compound, symmetry, system, theory, energy difference ΔE with respect to the unstrained lattice [meV atom⁻¹], avg. in-plane stress (+ = tension) [GPa]
Ca2Co2BSi, Immm, -3% (100) biaxial strain, PET-OMAD-S (machine-learned potential), 13.33, -4.337